Q: What does r²SCAN with HSE06 band edges give for Gd on the Y site ($\mathrm{Gd_{Y}}$) in trigonal YOF (remark: the carriers may be the host's own; a further charge may be stable)?
A: The upper limit of the stable charge-state range is 0.00 e.